First-principles data

* Cu as an interstitial at the interface of Si0.75Ge0.25 on Si(110), 0.6×10¹⁴ per cm²: r²SCAN (remark: the alloy is an ordered stand-in) energy of segregation from the silicon interior to the interface -0.02 eV, impurity segregation energy (interface minus bulk Si0.75Ge0.25) -0.08 eV
* N in place of Ge at the interface of GaAs on Ge(001), 1.55×10¹⁴ per cm²: r²SCAN energy of segregation from the germanium interior to the interface -0.39 eV
* substitutional Te on the Si site at the TiSi(001)/Si(111) interface, impurity sheet density 1.95×10¹⁴ cm⁻²: HSE (remark: the contact is strongly strained; this method puts another site lower; a lone dopant may differ; an idealized interface; the same calculation in r2SCAN failed its lab check) energy of segregation from the silicon interior to the interface -1.24 eV, impurity segregation energy (interface minus bulk TiSi) -1.11 eV
* substitutional C on the Si site at the WSi2(110)/Si(111) interface, impurity sheet density 1.95×10¹⁴ cm⁻²: r²SCAN (remark: the contact is strongly strained; a lone dopant may differ; an idealized interface; this method failed its lab check) energy of segregation from the silicon interior to the interface -1.23 eV, impurity segregation energy (interface minus bulk WSi2) -3.08 eV, E(impurity in WSi2) − E(impurity in Si) 1.85 eV
* Sb_Si substitutional impurity at the CoSi2(001)∥Si(001) interface, sevenfold-coordinated variant, impurity sheet density 1.69×10¹⁴ cm⁻²: HSE (remark: a nearly equal site gives another shift; the contact is strongly strained; the reference site may not be converged; an idealized interface; the same calculation in r2SCAN failed its lab check) energy of segregation from the silicon interior to the interface -0.90 eV, impurity segregation energy (interface minus bulk CoSi2) -1.04 eV, E(impurity in CoSi2) − E(impurity in Si) 0.13 eV
* interfacial tellurium impurity on silicon lattice sites, NiSi2(001) on Si(001), impurity sheet density 1.69×10¹⁴ cm⁻²: r²SCAN (remark: a lone dopant may differ; an idealized interface; this method failed its lab check) impurity segregation energy (interface minus bulk NiSi2) -1.23 eV
* interfacial phosphorus impurity on silicon lattice sites, NiSi(001) on Si(001), impurity sheet density 1.12×10¹⁴ cm⁻²: r²SCAN (remark: the contact is strongly strained; the reference site may not be converged; an idealized interface; this method failed its lab check) energy of segregation from the silicon interior to the interface -0.90 eV, impurity segregation energy (interface minus bulk NiSi) -0.89 eV, E(impurity in NiSi) − E(impurity in Si) -0.01 eV
* Pt-for-Ti substitution at the C49-TiSi2(021)//Si(110) interface, impurity sheet density 1.19×10¹⁴ cm⁻²: HSE (remark: another sort of site lies lower; a nearly equal site gives another shift; the contact is strongly strained; an idealized interface; the same calculation in r2SCAN failed its lab check) segregation energy from bulk C49-TiSi2 -1.84 eV
* substitutional As on Ge or Si sites at the Si0.75Ge0.25/Si(001) interface, impurity sheet density 1.69×10¹⁴ cm⁻²: r²SCAN (remark: the alloy is an ordered stand-in) energy of segregation from the silicon interior to the interface -0.01 eV, impurity segregation energy (interface minus bulk Si0.75Ge0.25) 0.01 eV, E(impurity in Si0.75Ge0.25) − E(impurity in Si) -0.02 eV
* Bi substituting for Si at the C54-TiSi2(111)/Si(001) interface, impurity sheet density 1.12×10¹⁴ cm⁻²: r²SCAN (remark: an idealized interface; this method failed its lab check) energy of segregation from the silicon interior to the interface -1.05 eV, segregation energy from bulk C54-TiSi2 -1.79 eV, ΔE(Si → C54-TiSi2) for the dopant, bulk to bulk 0.74 eV, Schottky barrier height change for electrons relative to the clean interface -0.01 eV
* B on the shared Ge/Si sublattice at the interface of NiSi0.5Ge0.5(010) with Si0.5Ge0.5(001), impurity sheet density 1.62×10¹⁴ cm⁻²: HSE (remark: an idealized interface; the same calculation in r2SCAN failed its lab check) impurity segregation energy (interface minus bulk Si0.5Ge0.5) -1.04 eV, impurity segregation energy (interface minus bulk NiSi0.5Ge0.5) -1.02 eV, site-energy difference ΔE (NiSi0.5Ge0.5 interior − Si0.5Ge0.5 interior) -0.02 eV, Schottky barrier height change for electrons relative to the clean interface 0.09 eV
* Ge in place of Si at the interface of Sc3Si5(11-20) on Si(001), 1.12×10¹⁴ per cm²: HSE (remark: an idealized interface; the same calculation in r2SCAN failed its lab check) energy of segregation from the silicon interior to the interface -0.21 eV, impurity segregation energy (interface minus bulk Sc3Si5) -0.16 eV, E(impurity in Sc3Si5) − E(impurity in Si) -0.05 eV, Schottky barrier height change for electrons relative to the clean interface 0.02 eV
* Pt substituting for Ni at the NiGe(212)/Ge(001) interface, impurity sheet density 0.78×10¹⁴ cm⁻²: r²SCAN (remark: the contact is strongly strained; an idealized interface; this method failed its lab check) impurity segregation energy (interface minus bulk NiGe) -0.19 eV
* untwinned (type-A) CoSi2(111)/Si(111) heterointerface with As atoms occupying Si sites, impurity sheet density 1.95×10¹⁴ cm⁻²: r²SCAN (remark: the contact is strongly strained; an idealized interface; this method failed its lab check) energy of segregation from the silicon interior to the interface -0.30 eV, impurity segregation energy (interface minus bulk CoSi2) -0.51 eV, E(impurity in CoSi2) − E(impurity in Si) 0.20 eV
* Sb in place of Si at the interface of Ti5Si3(10-11) on Si(001), 1.69×10¹⁴ per cm²: r²SCAN (remark: the contact is strongly strained; an idealized interface; this method failed its lab check) energy of segregation from the silicon interior to the interface -0.64 eV, impurity segregation energy (interface minus bulk Ti5Si3) -0.47 eV, E(impurity in Ti5Si3) − E(impurity in Si) -0.17 eV
* C in place of Ge or Si at the interface of Si on Si0.75Ge0.25(001), 1.66×10¹⁴ per cm²: HSE (remark: the alloy is an ordered stand-in) impurity segregation energy (interface minus bulk Si0.75Ge0.25) -0.08 eV, energy of segregation from the silicon interior to the interface -0.04 eV, energy of transfer from bulk Si0.75Ge0.25 to bulk silicon -0.04 eV, band offset shift (Si − Si0.75Ge0.25) 0.00 eV